Computed values

crystal	case	functional	remark	result
hydrogen-terminated germanium (110) with one Ge-H bond per top-layer atom	etch step (*Ge)(*GeH)2Ge(NH2) + HF(g) → (*Ge)(*GeH)GeF(NH2) + *GeH2 (HF breaking the Ge-Ge chain bond), 1.36 nm² cell	RPBE//r2SCAN+rVV10	r2SCAN+rVV10 missed its lab check on barriers	activation energy from the adsorbed state 2.42 eV; transition-state energy relative to the separated reactants 2.00 eV; activation energy of the reverse reaction 0.72 eV
dried amorphous SiO2, with strained, exposed Si and 1.4 free OH per nm²	reaction O-H* + AlMe3 → O-AlMe2* + CH4 (first ligand exchange), 1.45 nm² cell	r2SCAN+rVV10	this method missed its lab check on barriers; one patch of a glass that a learned potential made	activation energy from the adsorbed state 0.38 eV; transition-state energy relative to the separated reactants -0.66 eV; reverse activation energy from the adsorbed products 1.77 eV